DFT results

With rev-vdW-DF2, we obtain for the reaction TiBr4* → TiBr3* + Br* on Si-terminated C54-TiSi2(111) precovered with 10.3 Cl per nm² (1.36 nm² cell) (remark: this method missed its lab check on clean surfaces' barriers; the layer has a lower arrangement that the search missed; the saddle has no imaginary mode on a rigid slab; the surface itself rearranges; counts from the reactant's rearranged layer; the top may be too high, as its layer is in a higher form than the reactant's; may include a further rebuilding of the surface) a saddle-point energy with respect to the gaseous reactant of 0.58 eV. Calculations on the surface reaction N2(ad) → 2 N(ad) on Mo(110) with coadsorbed CN (5.3 nm⁻²) (1.12 nm² of surface per periodic cell) with r2SCAN+rVV10//rev-vdW-DF2 (remark: the same calculation in rev-vdW-DF2 missed its lab check on clean surfaces' barriers; the layer rearranges into a higher form than its reference, and a lower one may exist; any barrier to entering the layer is left out) yield a saddle-point energy with respect to the gaseous reactant of -0.02 eV. Calculations on the decomposition of surface-bound H2O2 to surface-bound OOH and hydrogen adatom on W(110) with RPBE//rev-vdW-DF2 (remark: probably too high; only an estimate, as no saddle converged; a reactant or product has no intact minimum) yield a saddle-point energy with respect to the gaseous reactant of -0.76 eV. With RPBE//rev-vdW-DF2, we obtain for the reaction RuO2* → RuO* + O* on Ru(0001) precovered with 3.9 CO per nm² (1.02 nm² cell) (remark: any barrier to entering the layer is left out) a saddle-point energy with respect to the gaseous reactant of -2.62 eV. With RPBE//rev-vdW-DF2, we obtain for the elementary step SiF4* + * → SiF3* + F* on Mo3Si(110) with Si termination a saddle-point energy with respect to the gaseous reactant of 1.15 eV. Calculations on SiHCl3* → SiHCl2* + Cl* on Ni/Si-terminated NiSi(111) with RPBE//rev-vdW-DF2 (remark: a lower path, on which other bonds change too, may exist) yield a saddle-point energy with respect to the gaseous reactant of 1.11 eV. Calculations on the reaction Ir(MeCp)(cod)* → Ir(cyclo[CCH2CH2CHCHCH2CH2CH])(MeCp)* + H* on Ir(111) precovered with 0.6 (MeCp) per nm² (1.61 nm² cell, cod: 1,5-cyclooctadiene) with optB88-vdW//rev-vdW-DF2 (remark: the same calculation in rev-vdW-DF2 missed its lab check on clean surfaces' barriers; any barrier to entering the layer is left out) yield a saddle-point energy with respect to the gaseous reactant of -0.49 eV. With RPBE//rev-vdW-DF2, we obtain for the transfer of a single iodine atom from adsorbed Al(CH3CH(CH2)CH3)I2 to the aluminum-terminated Al3Ti(110) surface leaving adsorbed Al(CH3CH(CH2)CH3)I a saddle-point energy with respect to the gaseous reactant of -0.82 eV. With rev-vdW-DF2, we obtain for N2H4* decomposition to NH2NH* and H* on the (111) face of rhodium carrying 1.9 acetylacetonate groups per square nanometer (1.57 nm² cell, acac: acetylacetonate) (remark: this method missed its lab check on clean surfaces' barriers; the barrier may be too high, as the path starts above the reactants' lowest state; any barrier to entering the layer is left out) a saddle-point energy with respect to the gaseous reactant of -0.76 eV. With RPBE//rev-vdW-DF2, we obtain for the breakdown of the acetylacetonate complex Al(CH3CH(CH2)CH3)2(acac) into Al(CH3CH(CH2)CH3)(acac) and CH3CH(CH2)CH3 (all adsorbed) on the aluminum/scandium-terminated (111) face of Al3Sc (acac: acetylacetonate) a saddle-point energy with respect to the gaseous reactant of 2.20 eV. Calculations on SiCl3N(CH3)2* → SiCl2N(CH3)2* + Cl* on the Si-terminated tetragonal WSi2(112) surface with RPBE//rev-vdW-DF2 yield a saddle-point energy with respect to the gaseous reactant of 1.17 eV. Calculations on the reaction C2H4* → 2 CH2* on N/Ti-terminated TiN(100) with RPBE//rev-vdW-DF2 yield a saddle-point energy with respect to the gaseous reactant of 2.85 eV. With RPBE//rev-vdW-DF2, we obtain for the elementary step CH3I* + * → CH3* + I* on NiSi2(111) with Si termination a saddle-point energy with respect to the gaseous reactant of 0.87 eV. Calculations on the elementary step SiH3N(CH3)2* → SiH2N(CH3)2* + H* on the Si-terminated (011) surface of IrSi (axes b < a < c) with optB88-vdW//rev-vdW-DF2 (remark: the same calculation in rev-vdW-DF2 missed its lab check; it probably has a faster way to split; the saddle is mainly another motion than the bond's breaking) yield a saddle-point energy with respect to the gaseous reactant of -1.39 eV. With optB88-vdW//rev-vdW-DF2, we obtain for the surface reaction SiCl3N(C(CH3)(NCH3))(CH3)(ads) → Me-amd(ads) + SiCl3(ads) on RhSi(011) (MnP structure, Si termination, b < a < c) (Me-amd: N,N'-dimethylacetamidinate) (remark: the same calculation in rev-vdW-DF2 missed its lab check; a lower path, on which other bonds change too, may exist; only an estimate, as no saddle converged) a saddle-point energy with respect to the gaseous reactant of -0.01 eV. With optB88-vdW//rev-vdW-DF2, we obtain for the reaction SiO* → O* + Si* on Ru/Si-terminated CsCl-type RuSi(110) (remark: the same calculation in rev-vdW-DF2 missed its lab check) a saddle-point energy with respect to the gaseous reactant of -1.05 eV. Calculations on AlH2I* → AlH2* + I* on Al/Rh-terminated RhAl(110) with optB88-vdW//rev-vdW-DF2 (remark: the same calculation in rev-vdW-DF2 missed its lab check; the barrier may be far too high, as the path may not begin at the reactant's lowest pose; the saddle is mainly another motion than the bond's breaking) yield a saddle-point energy with respect to the gaseous reactant of -2.51 eV. Calculations on the reaction NiCp2* → Ni(Cp)* + (Cp)* on Ni-terminated δ-Ni2Si(100) (axes b < a < c) precovered with 6.4 CH3 per nm² (1.57 nm² of surface per periodic cell) with RPBE//rev-vdW-DF2 (remark: a lower path may have been missed; DFT didn't follow the whole path) yield a saddle-point energy with respect to the gaseous reactant of 2.52 eV. With optB88-vdW//rev-vdW-DF2, we obtain for the reaction CO2* → CO* + O* on Si-terminated CoSi2(111) precovered with 3.6 CO per nm² (1.12 nm² of surface per periodic cell) (remark: the same calculation in rev-vdW-DF2 missed its lab check on clean surfaces' barriers; any barrier to entering the layer is left out) a saddle-point energy with respect to the gaseous reactant of -0.11 eV. Calculations on the reaction Al(C2H5)3* → Al(C2H5)2* + C2H5* on Al/Ni-terminated NiAl(110) precovered with 2.1 CH2CHCH2 per nm² (0.94 nm² of surface per periodic cell) with RPBE//rev-vdW-DF2 (remark: only an estimate, as no saddle converged) yield a saddle-point energy with respect to the gaseous reactant of 0.92 eV and an E_TS(covered) − E_TS(clean), both relative to the gas phase of 0.50 eV. With RPBE//rev-vdW-DF2, we obtain for Cu(111): BH2OC(CH3)(CHC(CH3)(O))* -> BHOC(CH3)(CHC(CH3)(O))* + H* a saddle-point energy with respect to the gaseous reactant of 1.83 eV. Calculations on the surface reaction SiI3CH3* → CH3* + SiI3* on the Si termination of TiSi(210) indexed with b < c < a with rev-vdW-DF2 (remark: this method missed its lab check; only an estimate, as no saddle converged; further bonds break past the saddle) yield a saddle-point energy with respect to the gaseous reactant of -0.72 eV. Calculations on the reaction Mo(C6H6)2* → Mo(cyclo[CCHCHCHCHCH])(C6H6)* + H* on Mo/N-terminated β-Mo2N(001) with RPBE//rev-vdW-DF2 yield a saddle-point energy with respect to the gaseous reactant of 0.62 eV. Calculations on the reaction SiH2I2* → SiHI2* + H* on Si-terminated tetragonal MoSi2(112) precovered with 12.1 O per nm² (1.24 nm² cell) with optB88-vdW//rev-vdW-DF2 (remark: the same calculation in rev-vdW-DF2 missed its lab check on clean surfaces' barriers; the layer has a lower arrangement that the search missed; the surface itself rearranges; may include a further rebuilding of the surface) yield a saddle-point energy with respect to the gaseous reactant of 0.19 eV. Calculations on the reaction Cu(hfac)(vtms)* → Cu(hfac)* + vtms* on Al-terminated θ-CuAl2(001) precovered with 5.5 CH3 per nm² (1.83 nm² cell, hfac: hexafluoroacetylacetonate, vtms: vinyltrimethylsilane, SiC5H12) with r2SCAN+rVV10//rev-vdW-DF2 (remark: the same calculation in rev-vdW-DF2 missed its lab check on clean surfaces' barriers; the saddle has no imaginary mode on a rigid slab; the surface itself rearranges; the layer rearranges into a higher form than its reference, and a lower one may exist; further bonds break past the saddle) yield a saddle-point energy with respect to the gaseous reactant of -1.12 eV. With RPBE//rev-vdW-DF2, we obtain for the elementary step RuO4* + * → RuO3* + O* on RuAl(100) with Al termination (remark: the barrier may be too low, as DFT didn't follow the whole path) a saddle-point energy with respect to the gaseous reactant of -5.51 eV. With r2SCAN+rVV10//rev-vdW-DF2, we obtain for the elementary step CH3NH2* + * → CH2NH2* + H* on NbSi2(10-12) with Si termination (remark: the same calculation in rev-vdW-DF2 missed its lab check) a saddle-point energy with respect to the gaseous reactant of 0.24 eV.